Compound	Symmetry	Case	observed	Method	Remark	Result
ordered In0.125Ga0.5Al0.375N	P3m1	-	-	SG4	-	calculated widest DOS gap near the Fermi level EF 1.041 eV; calculated highest occupied to lowest unoccupied eigenvalue gap 1.041 eV
Bi2BrS4Sc	C2/m	S_Br (q = 0) defect, 48-atom cell	-	DFT-HSE06	-	calculated widest DOS gap near the Fermi level EF 1.442 eV; calculated highest occupied to lowest unoccupied eigenvalue gap 1.442 eV; total magnetization of the cell 1 μ_B
ordered Sn0.25Si0.75	Cm	-	-	DFT-HSE06	-	calculated widest DOS gap near the Fermi level EF 0.693 eV; calculated highest occupied to lowest unoccupied eigenvalue gap 0.693 eV
B2Li2S5	Cmcm	Si_B defect, 1 in 8	-	DFT-HSE06	-	calculated widest DOS gap near the Fermi level EF 1.835 eV; calculated highest occupied to lowest unoccupied eigenvalue gap 1.835 eV; total magnetization of the cell 1 μ_B; maximum site-projected spin moment 0.281 μ_B
GaInN7Sc5	R3m	Ti_Sc defect (site 3 of 5), 20% Ti	-	r²SCAN0	-	calculated widest DOS gap near the Fermi level EF 0.720 eV; calculated highest occupied to lowest unoccupied eigenvalue gap 0.000 eV
GaHgITe	-	2D slab	-	DFT-r2SCAN	-	calculated widest DOS gap near the Fermi level EF 1.920 eV; calculated highest occupied to lowest unoccupied eigenvalue gap 1.920 eV
Br2Hg5O4	Ibam	-	-	HISS	-	calculated widest DOS gap near the Fermi level EF 1.757 eV; calculated highest occupied to lowest unoccupied eigenvalue gap 1.757 eV
La2O5Zr	Cmcm	-	-	HSEsol	-	calculated widest DOS gap near the Fermi level EF 4.995 eV; calculated highest occupied to lowest unoccupied eigenvalue gap 4.995 eV
Ag2HgO4	I4_1/a	Cd_Ag defect, 1 in 8	-	DFT-HSE06	-	calculated widest DOS gap near the Fermi level EF 1.128 eV; calculated highest occupied to lowest unoccupied eigenvalue gap 1.128 eV; total magnetization of the cell 1 μ_B; maximum site-projected spin moment 0.224 μ_B
3C-SiC	F-43m	Au substituting for Si, 1 in 27	undoped SiC (3C, F-43m): band gap 2.4 eV (300 K)	DFT (LDA)	doubtful	calculated widest DOS gap near the Fermi level EF 0.533 eV
HK2RbTe	P4/mmm	-	-	M08-HX	-	calculated widest DOS gap near the Fermi level EF 5.502 eV; calculated highest occupied to lowest unoccupied eigenvalue gap 5.502 eV
GeO8Zr3	I-42m	-	-	DD-PBE0	-	calculated widest DOS gap near the Fermi level EF 5.897 eV; calculated highest occupied to lowest unoccupied eigenvalue gap 5.897 eV